First-principles data

Calculations on trigonal Zn₃Hg₃SSe₅ [P3m1] (+3.6% equibiaxial strain in (0001)) with Stillinger-Weber (force field) yield a volume per atom of 25.8 Å³/atom.
Calculations on monoclinic Pd₁₀MoV [C2/m] with PET-OMat-S (machine-learned potential) yield a bulk elastic modulus of 176 GPa.